With HSE06, we obtain for Na2DyBiSe4 in P2/m (remark: 4f levels left out) a computed band-gap energy (incl. SOC) of 1.83 eV and a computed direct gap Eg,dir with spin-orbit coupling included of 1.97 eV.